Within r2SCAN, Cu5Zn [#38] is found to have a reflectance (450 nm) of 65 %, a reflectance (550 nm) of 74 %, a reflectance (633 nm) of 79 % and a reflectance (650 nm) of 80 %. CaLaSn4 [#63] was studied in r2SCAN, where its reflectance (450 nm) equals 61 %, its reflectance (550 nm) equals 63 %, its reflectance (633 nm) equals 63 % and its reflectance (650 nm) equals 63 %.